DFT results

compound	system	theory	remark	result
transition state of the gas-phase ligand exchange Ni(CH2CHCH2)Cp + AlCl3 → Ni(CH2CHCH2)Cl + AlCpCl2	singlet path, step 1 of 2	ωB97X-D3(BJ)	-	nickel–carbon distance for the bond that the reaction cleaves 2.05 Å; Ni-C MBO (bond broken on reaction) 1.22; aluminum–chlorine distance for the bond that the reaction cleaves 2.15 Å; Al-Cl MBO (bond broken on reaction) 0.96; Ni-Cl bond distance (bond that forms during the reaction) 2.74 Å; MBO of the Ni–Cl bond that forms in the reaction 0.21
product complex for the gas-phase ligand-exchange reaction Ni(CH2CHCH2)2 + SiH2Cl2 → Ni(CH2CHCH2)Cl + SiH2ClCH2CHCH2	singlet	ωB97X-D3(BJ)	-	nickel–carbon distance for the bond that the reaction cleaves 2.11 Å; Ni-C MBO (bond broken on reaction) 0.91; silicon–chlorine distance for the bond that the reaction cleaves 3.06 Å; Si-Cl MBO (bond broken on reaction) 0.12; Ni-Cl bond distance (bond that forms during the reaction) 2.19 Å; MBO of the Ni–Cl bond that forms in the reaction 0.76
gaseous Ni(CO)2(PH3)⁺	doublet, cation of: dicarbonyl(phosphine)nickel	ωB97X-D3(BJ)	-	central atom–ligand distance d(Ni–C) 1.941 Å; distance between the nickel and phosphorus atoms 2.305 Å; C-Ni-C bond angle 102 deg; narrowest C–Ni–P angle 105 deg; largest C–Ni–P bond angle 153 deg
transition state of the gas-phase ligand exchange Ni(CH2CHCH2)Cp + SiH2Cl2 → NiCpCl + SiH2ClCH2CHCH2	singlet path	ωB97X-D3(BJ)	spin-contaminated	bond-breaking Ni···C distance 2.08 Å; Ni-C Mayer bond order (breaking bond) 0.65; bond-breaking Si···Cl distance 2.66 Å; Si-Cl Mayer bond order (breaking bond) 0.27; Ni···Cl separation in the nascent bond 2.19 Å; MBO of the forming Ni–Cl bond 0.78
gaseous Ni(CO)2(PH3)	name: dicarbonyl(phosphine)nickel	ωB97X-D3(BJ)	-	central atom–ligand distance d(Ni–C) 1.787 Å; distance between the nickel and phosphorus atoms 2.178 Å; C-Ni-C bond angle 124 deg; narrowest C–Ni–P angle 118 deg; largest C–Ni–P bond angle 119 deg
product complex of the gas-phase protolysis Ni(CH2CHCH2)Cp + CH3OH → Ni(CH2CHCH2)(CH3O) + CpH	singlet	ωB97X-D3(BJ)	-	nickel–carbon distance for the bond that the reaction cleaves 2.18 Å; Ni-C MBO (bond broken on reaction) 0.78; hydrogen–oxygen distance for the bond that the reaction cleaves 4.56 Å; H-O MBO (bond broken on reaction) 0.00; Ni-O bond distance (bond that forms during the reaction) 1.82 Å; MBO of the Ni–O bond that forms in the reaction 0.74
intermediate formed when Ni(CH2CHCH2)2 undergoes gas-phase ligand exchange with SiH2Cl2 to yield Ni(CH2CHCH2)Cl and SiH2ClCH2CHCH2	singlet, whose only reacting bonds are the old Ni-C and the new Ni-Cl and the new Si-C, off the path	ωB97X-D3(BJ)	-	nickel–carbon distance for the bond that the reaction cleaves 2.02 Å; Ni-C MBO (bond broken on reaction) 1.17; silicon–chlorine distance for the bond that the reaction cleaves 2.58 Å; Si-Cl MBO (bond broken on reaction) 0.34; Ni-Cl bond distance (bond that forms during the reaction) 2.23 Å; MBO of the Ni–Cl bond that forms in the reaction 0.68
reactant complex of the gas-phase protolysis NiCp2 + HCOOH → Ni(HCOO)Cp + CpH	triplet	ωB97X-D3(BJ)	-	nickel–carbon distance for the bond that the reaction cleaves 2.19 Å; Ni-C MBO (bond broken on reaction) 1.92; hydrogen–oxygen distance for the bond that the reaction cleaves 0.98 Å; H-O MBO (bond broken on reaction) 0.90; Ni-O bond distance (bond that forms during the reaction) 3.71 Å; MBO of the Ni–O bond that forms in the reaction 0.00
intermediate of the gas-phase ligand exchange Ni(CH2CHCH2)Cp + AlCl3 → Ni(CH2CHCH2)Cl + AlCpCl2	singlet, with both the old and the new bonds	ωB97X-D3(BJ)	spin-contaminated	nickel–carbon distance for the bond that the reaction cleaves 2.23 Å; Ni-C MBO (bond broken on reaction) 0.78; aluminum–chlorine distance for the bond that the reaction cleaves 2.21 Å; Al-Cl MBO (bond broken on reaction) 0.76; Ni-Cl bond distance (bond that forms during the reaction) 2.25 Å; MBO of the Ni–Cl bond that forms in the reaction 0.54
gaseous Ni(CO)3(NH3)⁺	doublet, cation of: amminetricarbonylnickel	ωB97X-D3(BJ)	-	central atom–ligand distance d(Ni–C) 1.965 Å; distance between the nickel and nitrogen atoms 2.078 Å; smallest C–Ni–C valence angle 100 deg; widest C–Ni–C angle 123 deg; narrowest C–Ni–N angle 100 deg; largest C–Ni–N bond angle 138 deg
gaseous Ni(CO)3(thf)⁺	doublet, cation of: tricarbonyl(tetrahydrofuran)nickel	ωB97X-D3(BJ)	-	central atom–ligand distance d(Ni–C) 1.962 Å; central atom–ligand distance d(Ni–O) 1.999 Å; smallest C–Ni–C valence angle 100 deg; widest C–Ni–C angle 121 deg; narrowest C–Ni–O angle 100 deg; largest C–Ni–O bond angle 137 deg
the transition state of the gas-phase protolysis NiCp2 + N2H4 → Ni(NH2NH)Cp + CpH	triplet path	ωB97X-D3(BJ)	-	bond-breaking Ni···C distance 2.51 Å; Ni-C Mayer bond order (breaking bond) 0.52; bond-breaking H···N distance 1.68 Å; H-N Mayer bond order (breaking bond) 0.17; Ni···N separation in the nascent bond 1.91 Å; MBO of the forming Ni–N bond 0.80